Simulation summary

Formula & Space group & Functional & Result \\
\hline
Ga2Au2ScSr & P-3m1 & r2SCAN & occupation n_3d per Sc atom 1.9; centroid of the occupied Sc 3d PDOS (EF = 0) -2.23 eV; occupation n_5d per Au atom 9.6; centroid of the occupied Au 5d PDOS (EF = 0) -5.06 eV; occupation n_4s per Ga atom 1.4; centroid of the occupied Ga 4s PDOS (EF = 0) -6.41 eV \\
LaPb2NaS4 & I4/mmm & r2SCAN+rVV10 & occupation n_6s per Pb atom 1.9; DOS-weighted average of E − E_VBM over occupied Pb 6s states -7.12 eV; occupation n_6p per Pb atom 1.5; occupation n_5d per La atom 1.7; occupation n_4f per La atom 0.2; DOS-weighted average of E − E_VBM over occupied La 4f states -2.00 eV \\
PdSBr2 & P-1 & r2SCAN+rVV10 & occupation n_4d per Pd atom 8.9; DOS-weighted average of E − E_VBM over occupied Pd 4d states -2.30 eV; occupation n_3p per S atom 4.1; DOS-weighted average of E − E_VBM over occupied S 3p states -4.00 eV; occupation n_4p per Br atom 5.2; DOS-weighted average of E − E_VBM over occupied Br 4p states -2.59 eV \\
ThFeAsN & P4/nmm & r2SCAN & occupation n_4s per As atom 1.6; DOS-weighted average of E − E_VBM over occupied As 4s states -11.41 eV; occupation n_4p per As atom 4.0; DOS-weighted average of E − E_VBM over occupied As 4p states -3.37 eV; occupation n_2p per N atom 3.8; DOS-weighted average of E − E_VBM over occupied N 2p states -2.73 eV \\
GaIrMn & P-62m & r2SCAN & occupation n_3d per Mn atom 5.5; centroid of the occupied Mn 3d PDOS (EF = 0) -2.94 eV; occupation n_5d per Ir atom 8.1; centroid of the occupied Ir 5d PDOS (EF = 0) -2.93 eV; occupation n_4s per Ga atom 1.2; centroid of the occupied Ga 4s PDOS (EF = 0) -7.18 eV \\
ZrCoNiSn & F-43m & r2SCAN & occupation n_5s per Sn atom 1.3; centroid of the occupied Sn 5s PDOS (EF = 0) -9.09 eV; occupation n_5p per Sn atom 3.2; centroid of the occupied Sn 5p PDOS (EF = 0) -4.21 eV \\
C30H30Gd2N2O16 & P-1 & r2SCAN+rVV10 & occupation n_2p per N atom 2.9; DOS-weighted average of E − E_VBM over occupied N 2p states -3.91 eV; occupation n_1s per H atom 0.6; DOS-weighted average of E − E_VBM over occupied H 1s states -5.09 eV; occupation n_5d per Gd atom 1.1; DOS-weighted average of E − E_VBM over occupied Gd 5d states -3.44 eV \\
AgPdLa & Pmma & r2SCAN & occupation n_4d per Ag atom 9.8; centroid of the occupied Ag 4d PDOS (EF = 0) -4.97 eV \\